Computed values

Task: estimate the rev-vdW-DF2//r²SCAN+rVV10 result for the reaction O-H* + APTES → O-Si(OEt)2(C3H8N)* + EtOH (APTES = (3-aminopropyl)triethoxysilane) on amorphous HfO2 surface with an OH density of 6.7 nm⁻² (1.19 nm² of surface per supercell) (remark: not checked against measurements; one patch of a glass that a learned potential made).
Answer: reaction energy to the adsorbed products, relative to the separated reactants -1.92 eV, ΔE, separated reactants → separated products -1.35 eV and by-product desorption energy 0.57 eV

Q: What does RPBE//r²SCAN+rVV10 give for the reaction thiophene → C4H4S* (with its ring open) on clean Cu(111) surface (0.88 nm² of surface per supercell) (remark: not checked against measurements)?
A: The reaction energy to the adsorbed products, relative to the separated reactants is 1.16 eV.

Task: estimate the r²SCAN+rVV10 result for the etch step *MoOF3 + *F → MoOF4(g) (the Mo is an adatom, and takes F from the terrace) on Mo(110) with 3.6 F per nm² on its terrace (1.12 nm² cell) (remark: not checked against measurements).
Answer: energy of reaction forming the adsorbed product, lowest-energy structure found 0.55 eV

Q: What does r²SCAN+rVV10 give for the etch step *Al + *OH + HBr(g) → *Al-Br + H2O(g) (HBr turning OH into H2O) on amorphous Al2O3 surface with an OH density of 7.2 nm⁻² (periodic surface cell, 1.11 nm² in area) (remark: not checked against measurements; one patch of a glass that a learned potential made; other bonds change too; the surface is metastable, as it has a lower form)?
A: The E_rxn, isolated reactants to isolated products is -0.24 eV and the ΔE_rxn (separated reactants → adsorbed products, before desorption) is -0.78 eV.

Task: estimate the r²SCAN+rVV10 result for the reaction Na-O + H2O → Na-OH + H-O of one molecule with one Na-O bond in amorphous phase of Na2Si2O5 (for cleavage of one typical Na–O bond of length 2.2 Å, Na center bound to 6 O, departing O bound to 1 Si and 3 Na, angles at O of 93°, 103° and 124° to the bond) (remark: this method missed its lab check on reaction energies; a learned potential made the glass; other bonds change too; the search is unsure in glasses with a metal; the attacked bond doesn't fully break).
Answer: E(product) − E(empty glass) − E(free molecule) 0.02 eV

Task: estimate the RPBE//r²SCAN+rVV10 result for the etch step *RhF + *F → RhF2(g) (the Rh is an adatom, and takes F from the terrace) on Rh(111) with 4.0 F/nm² on the terrace (periodic surface cell, 0.99 nm² in area) (remark: not checked against measurements; its electronic state is in doubt; r2SCAN+rVV10's magnetism here may be an artefact; the open-shell product is less sure).
Answer: ΔE_rxn (to separated products) 1.76 eV, E_des of the gaseous product 1.94 eV and negative of the adsorption energy of the gaseous product in its most stable adsorbed form found 2.06 eV

Q: What does optB88-vdW//r²SCAN+rVV10 give for the reaction [C4H7O2]* + HfCl4 → Cl* + [C4H7O2]HfCl3 at a full inhibitor layer of butanoic acid (bound by nPrCOOH + NH2* → C4H7O2* + NH3; 4.3 per nm²) on amorphous Si3N4 surface with 4.3 NH2 nm⁻² and 4.3 NH nm⁻² (1.16 nm² of surface per supercell) (remark: not checked against measurements; its edge-sharing tetrahedra may be unusually reactive; one patch of a glass that a learned potential made; the slab has a lower form)?
A: The reaction energy to the adsorbed products, relative to the separated reactants is 0.49 eV.

Q: What does optB88-vdW//r²SCAN+rVV10 give for the reaction [C2H3O2]* + Ru(C6H6)(chd) → [C2H3O2]Ru(C6H6)* + chd (Ru(C6H6)(chd) = (benzene)(1,3-cyclohexadiene)ruthenium) at a full inhibitor layer of acetic acid (bound by AcOH + OH* → C2H3O2* + H2O; 3.4 per nm²), less one molecule per cell, on amorphous SiO2 with 4.1 OH per nm² (1.45 nm² cell) (remark: not checked against measurements; one patch of a glass that a learned potential made; other bonds change too; the slab has a lower form)?
A: The ΔE, separated reactants → separated products is 0.04 eV.

Task: estimate the rev-vdW-DF2//r²SCAN+rVV10 result for the reaction Mo(NMe2)4 → Mo(NMe2)3* + NMe2* (Mo(NMe2)4 = tetrakis(dimethylamido)molybdenum) at a full inhibitor layer of (dimethylamino)trimethylsilane (bound by SiMe3(NMe2) → SiC5H14N* + ½ H2; 2.0 per nm²) on bare W(110) (1.48 nm² cell) (remark: not checked against measurements; a product has no bond to the surface, and might desorb; the inhibitors move aside, over an unknown barrier).
Answer: reaction energy to the adsorbed products, relative to the separated reactants 0.78 eV

Q: What does RPBE//rev-vdW-DF2 give for dissociation of adsorbed C2H2 into 2 adsorbed CH on the Si-terminated Mo3Si(110) surface (remark: not checked against measurements)?
A: The reaction energy for separately adsorbed reactants and products is 0.45 eV.

Task: estimate the r²SCAN+rVV10//rev-vdW-DF2 result for the reaction CHNH* → HCN* + H* on Ru(10-11) (remark: not checked against measurements).
Answer: reaction energy for separately adsorbed reactants and products -0.09 eV

Task: estimate the HSE06-D3(BJ)//r²SCAN+rVV10 result for the reaction Ru(tmm)(CO)3 → Ru(tmm)(CO)2* + CO (Ru(tmm)(CO)3 = tricarbonyl(trimethylenemethane)ruthenium) at a full inhibitor layer of aniline (bound by aniline + OH* → C6H6N* + H2O; 4.2 per nm²), less one molecule per cell, on Cu2O(100) with a bridging OH density of 5.6 nm⁻², as a model of the native oxide on Cu (1.43 nm² of surface per supercell) (remark: not checked against measurements).
Answer: reaction energy to the adsorbed products, relative to the separated reactants 1.68 eV and ΔE, separated reactants → separated products 1.45 eV

Q: What does ωB97M-V//r²SCAN+rVV10 give for the reaction Ge-H* + HfCl4 → Ge-HfCl3* + HCl on 2×1 reconstruction of the Si0.5Ge0.5 (100) surface terminated with one hydrogen per dimerized atom (1.22 nm² of surface per supercell) (remark: not checked against measurements; one random arrangement of the alloy)?
A: The reaction energy to the adsorbed products, relative to the separated reactants is 0.72 eV, the ΔE, separated reactants → separated products is 1.13 eV and the by-product desorption energy is 0.41 eV.

Q: What does r²SCAN+rVV10//rev-vdW-DF2 give for the reaction SiIN(C(CH3)(NCH(CH3)2))(CH(CH3)2)* → iPr-amd* + SiI* on Co/Si-terminated CoSi(100) (iPr-amd: N,N'-diisopropylacetamidinate) (remark: not checked against measurements; the slab's lower magnetic state isn't used)?
A: The reaction energy for separately adsorbed reactants and products is -0.45 eV.

Q: What does r²SCAN+rVV10//rev-vdW-DF2 give for the reaction Ir(Me-amd)* → Ir(CH3NC(CH3)NCH2)* + H* on Ir(111) (Me-amd: N,N'-dimethylacetamidinate) (remark: this method puts whole depositions too far uphill)?
A: The reaction energy for separately adsorbed reactants and products is -0.35 eV.

Q: What does rev-vdW-DF2//r²SCAN+rVV10 give for the reaction MoCl5 → MoCl4* + Cl* (dissociative adsorption) on Co(0001) clean surface (slab model with a 0.84 nm² lateral cell) (remark: not checked against measurements)?
A: The best-site reaction energy, separated reactants to product (best of the sites found) is -4.66 eV.

Q: What does optB88-vdW//rev-vdW-DF2 give for the reaction Mo(N(CH3)2)2(NH3)* → Mo(N(CH3)2)2(NH2)* + H* on Mo/N-terminated β-Mo2N(001) (remark: this method puts whole depositions too far uphill)?
A: The reaction energy for separately adsorbed reactants and products is -0.17 eV.

Q: What does RPBE//rev-vdW-DF2 give for the dissociation of adsorbed CNH into adsorbed CN and H on the Al/Ir-terminated IrAl(110) surface (remark: not checked against measurements)?
A: The reaction energy for separately adsorbed reactants and products is 0.20 eV.

Task: estimate the RPBE//rev-vdW-DF2 result for the reaction Sc(acac)* + H* → Sc* + Hacac* on Al/Sc-terminated Al3Sc(111) (Hacac: acetylacetone (enol), acac: acetylacetonate) (remark: this method puts whole depositions too far uphill).
Answer: reaction energy for separately adsorbed reactants and products 3.14 eV

Q: What does optB88-vdW//rev-vdW-DF2 give for SiH2Br2* → SiHBr2* + H* on C49 TiSi2(021) (Si-terminated, a < c < b setting) (remark: not checked against measurements)?
A: The reaction energy for separately adsorbed reactants and products is -0.93 eV.

Q: What does optB88-vdW//rev-vdW-DF2 give for the reaction Rh(CH3C(CH2)CH3)F5* → RhF5* + CH3C(CH2)CH3* on Al/Rh-terminated RhAl(110) (remark: this method puts whole depositions too far uphill)?
A: The reaction energy for separately adsorbed reactants and products is -0.87 eV.

Q: What does r²SCAN+rVV10 give for the reaction Ga(CH3)3(g) → Ga(CH3)2* + CH3* (dissociative adsorption) at the two atoms of one dimer (bare Si and bare Si) on otherwise hydrogen-terminated Si(001) 2x1 surface (slab model with a 2.36 nm² lateral cell) (remark: not checked against measurements)?
A: The reaction energy ΔE, separated reactants → product is -2.93 eV.

Q: What does rev-vdW-DF2 give for the reaction CH3CH* → CH2CH* + H* on Si-terminated tetragonal WSi2(112) (remark: not checked against measurements; the surface itself rearranges)?
A: The reaction energy for separately adsorbed reactants and products is -0.04 eV.

Task: estimate the r²SCAN+rVV10//rev-vdW-DF2 result for C2H2(ads) → CHC(ads) + H(ads) on ε-TaN(10-11) (N termination) (remark: not checked against measurements).
Answer: reaction energy for separately adsorbed reactants and products 0.06 eV

Q: What does optB88-vdW//rev-vdW-DF2 give for the reaction Si2H6* → SiH3SiH2* + H* on Si-terminated CoSi2(111) precovered with 16.1 Si per nm² (1.12 nm² cell) (remark: not checked against measurements)?
A: The reaction energy for separately adsorbed reactants and products is -0.93 eV.

Task: estimate the r²SCAN on r²SCAN+rVV10 geometries result for the reaction Si-C + HF → Si-F + H-C of one molecule with one Si-C bond in Si36N22C28H54 model of a-SiCN:H at 39 at% H (mean from a sample of 3 typical bonds) (remark: the same calculation in r2SCAN+rVV10 missed its lab check on reaction energies; the glass is a bond-switching model).
Answer: E(product) − E(empty glass) − E(free molecule) -0.19 eV

Task: estimate the r²SCAN on r²SCAN+rVV10 geometries result for the reaction P-O + NH3 → P-NH2 + H-O of one molecule with one P-O bond in phosphorus-doped oxide (PSG) with 1 P per 8 Si (Si32P4O74 cell) (one site chosen for a low-lying TS, d(P–O) = 1.58 Å, ∠P–O–P = 132°, 4 O on the attacked P, 2 P on the leaving O) (remark: the same calculation in r2SCAN+rVV10 missed its lab check on reaction energies; the glass is a bond-switching model).
Answer: E(product) − E(empty glass) − E(free molecule) 0.07 eV

Task: estimate the optB88-vdW//r²SCAN+rVV10 result for the reaction Mo(NtBu)2(NMe2)2 → Mo(NtBu)2(NMe2)* + NMe2* (Mo(NtBu)2(NMe2)2 = bis(tert-butylimido)bis(dimethylamido)molybdenum) at a full inhibitor layer of trimethoxy(propyl)silane (bound by Si(nPr)(OMe)3 → SiC5H13O2* + CH3O*; 1.7 per nm²) on bare TiN(100) surface (1.78 nm² of surface per supercell) (remark: not checked against measurements; a product has no bond to the surface, and might desorb).
Answer: reaction energy to the adsorbed products, relative to the separated reactants -0.01 eV

Q: What does RPBE//rev-vdW-DF2 give for the dissociation step *CH2C(CH)O → *CH2CO + *CH on the (111) facet of Ni (remark: not checked against measurements)?
A: The reaction energy for separately adsorbed reactants and products is -0.27 eV.

Task: estimate the optB88-vdW//rev-vdW-DF2 result for decomposition of adsorbed SiH3CH3 to adsorbed CH3 and adsorbed SiH3 on Ni/Si-terminated NiSi(111) (remark: not checked against measurements).
Answer: reaction energy for separately adsorbed reactants and products -1.20 eV

Q: What does rev-vdW-DF2 give for the reaction Co(CH3CH(CH2)NC(CH3)NCH(CH3)CH3)(iPr-amd)* → Co(iPr-amd)* + CH3CH(CH2)NC(CH3)NCH(CH3)CH3* on Al/Co-terminated CoAl(110) (iPr-amd: N,N'-diisopropylacetamidinate) (remark: this method puts whole depositions too far uphill; the program warned about an electronic state)?
A: The reaction energy for separately adsorbed reactants and products is -0.95 eV.

Task: estimate the rev-vdW-DF2 result for the reaction Al(acac)Cl* → AlCl* + acac* on Al-terminated θ-CuAl2(001) (acac: acetylacetonate) (remark: this method puts whole depositions too far uphill; the surface itself rearranges).
Answer: reaction energy for separately adsorbed reactants and products 0.61 eV